Calculated properties

Calculations on a Cl dopant on a S site (ClS) (site 3 of 3) in ordered MoS₁.₅Se₀.₅ in P3m1, no. 156 (substituted fraction x = 1/12) with PET-OMat-S+D3(BJ) (machine-learned potential) yield an energy of substitution of 0.50 eV. Calculations on a sheet of SnGeS2Se2 with PET-MAD-S 1.6 (machine-learned potential) yield an E_form of -0.30 eV atom⁻¹. With PBE, we obtain for a neutral Mg vacancy (site 2 of 3) in Mg3CdZn2O6 in P3m1 (36-atom cell) a net spin magnetic moment per cell of 2 Bohr magnetons and a highest spin moment of any atom of 0.365 Bohr magnetons. Calculations on a Cs dopant on a Ba site (CsBa) (site 1 of 2) in BaNbO₃ in P6₃/mmc, no. 194 (substituted fraction x = 1/6) with LDA yield a length of lattice vector a of 5.822 Å, a unit cell dimension c of 14.13 Å, a mean dopant–neighbour distance over the 12 closest atoms of 2.952 Å and a volumetric strain based on volume per atom of 1.409 %. Calculations on the (100) facet of MgZnHgTe₃ in Imm2, no. 44 (t_film = 11.2 Å) with r²SCAN+D3(BJ) yield an electron affinity (EA) of 3.85 eV. Calculations on the (112̄0) facet of Co₂PBr in P6̄m2, no. 187 (t_film = 9.6 Å) with PBEsol yield a work function Φ of 5.26 eV. With rev-vdW-DF2, we obtain for a sheet of alpha-TiCl3 in R-3 (1 layer) a mean nearest-neighbour distance of 2.414 Å, a height difference Δz between the highest and lowest atoms of 2.813 Å and a length of lattice vector a of 5.953 Å. With PBE, we obtain for a Ti dopant on a vanadium site (Ti_{V}) in VMoB₄ in Pmmm, no. 47 (substituted fraction x = 1/4) a density of states within about 0.4 eV of the Fermi energy of 0.424 states/eV per atom. Calculations on a N dopant on a Ga site (NGa) (next to 2 Ge) in Ga₁₃Ge₂ in R3̄m, no. 166 (substituted fraction x = 1/26) with PBEsol (remark: doubtful: it includes the strain energy of another functional's geometry) yield an energy of substitution of 1.20 eV. With PBE, we obtain for Ga3Al2P2As3 in R3m a length of lattice vector a of 3.994 Å and a unit cell dimension c of 48.90 Å. Calculations on the (010) facet of PdAuSn₈ in C222, no. 21 (t_film = 5.9 Å) with PBEsol yield a work function Φ of 4.05 eV. With PBE+rVV10L, we obtain for Ta₂NbC₃ in Immm, no. 71 a density of states within about 0.2 eV of the Fermi energy of 0.321 states/eV per atom. Calculations on MnP-type MoAs in Pnma, no. 62 with PBE yield a V/N of 16.4 Å³ per atom. Calculations on a Ga dopant on a Zn site (GaZn) in NaZnSb in P4/nmm, no. 129 (substituted fraction x = 1/8) with PBEsol yield a density of states within about 0.4 eV of the Fermi energy of 0.121 states/eV per atom. Calculations on a neutral Li interstitial in zinc-blende InP in F-43m (32-atom cell) with PBEsol yield a max. displacement of host atoms of 0.071 Å. Calculations on the (010) facet of CdBiO₂Br in P2₁/m, no. 11 (t_film = 6.3 Å) with PBEsol yield a valence band maximum below the vacuum level of 5.97 eV.